Simulation summary

[r2SCAN] MnCo3Si4 (space group #146): average Bader volume of Mn = 10.5 Å³, average Bader volume of Co = 11.0 Å³, average Bader volume of Si = 10.7 Å³
[r²SCAN+rVV10] Ag2GaAlTe4 (space group #82): average Bader volume of Ag = 25.0 Å³, average Bader volume of Ga = 18.0 Å³, average Bader volume of Al = 8.6 Å³, average Bader volume of Te = 41.3 Å³
[r²SCAN+rVV10] SbSeF (space group #156): average Bader volume of Sb = 20.4 Å³, average Bader volume of Se = 29.9 Å³, average Bader volume of F = 13.2 Å³
[r2SCAN] ScNi2Au (space group #123): average Bader volume of Sc = 9.6 Å³, average Bader volume of Ni = 13.4 Å³, average Bader volume of Au = 20.0 Å³
[r²SCAN+U] BaSr7Mn2Ti6O24 (space group #38): average Bader volume of Ba = 19.6 Å³, average Bader volume of Sr = 15.3 Å³, average Bader volume of Mn = 6.7 Å³, average Bader volume of Ti = 6.6 Å³, average Bader volume of O = 12.2 Å³
[r2SCAN] K5YbMo4O16 (space group C2/c): average Bader volume of K = 19.5 Å³, average Bader volume of Yb = 12.6 Å³, average Bader volume of Mo = 10.8 Å³, average Bader volume of O = 17.3 Å³
[r2SCAN] CaAg7Zn5 (space group #44): average Bader volume of Ca = 14.0 Å³, average Bader volume of Ag = 19.4 Å³, average Bader volume of Zn = 14.4 Å³
[r2SCAN] Mg3Ag4Al (space group #139): average Bader volume of Mg = 6.1 Å³, average Bader volume of Ag = 27.0 Å³, average Bader volume of Al = 13.2 Å³
[r2SCAN] AgGa5Al6 (space group #12): average Bader volume of Ag = 20.0 Å³, average Bader volume of Ga = 18.6 Å³, average Bader volume of Al = 14.2 Å³
[r²SCAN+rVV10] La2AgSb4 (space group #115): average Bader volume of La = 23.0 Å³, average Bader volume of Ag = 21.6 Å³, average Bader volume of Sb = 33.7 Å³
[r²SCAN+rVV10] BaAu3As3 (space group #223): average Bader volume of Ba = 30.4 Å³, average Bader volume of Au = 26.5 Å³, average Bader volume of As = 22.5 Å³
[r2SCAN] La8Ir3 (space group #148): average Bader volume of La = 31.5 Å³, average Bader volume of Ir = 37.5 Å³
[r²SCAN+rVV10] Cs3Sc2CrSe6 (space group #12): average Bader volume of Cs = 33.9 Å³, average Bader volume of Sc = 11.0 Å³, average Bader volume of Cr = 11.4 Å³, average Bader volume of Se = 33.1 Å³
[r2SCAN] ZrTiCo (space group P21/m): average Bader volume of Zr = 17.5 Å³, average Bader volume of Ti = 14.2 Å³, average Bader volume of Co = 19.5 Å³
[r²SCAN+rVV10] Cs2Mg2S3 (space group #12): average Bader volume of Cs = 37.7 Å³, average Bader volume of Mg = 6.3 Å³, average Bader volume of S = 38.8 Å³
[r2SCAN] Sc2MnAg (space group P4/mmm): average Bader volume of Sc = 12.6 Å³, average Bader volume of Mn = 25.3 Å³, average Bader volume of Ag = 28.0 Å³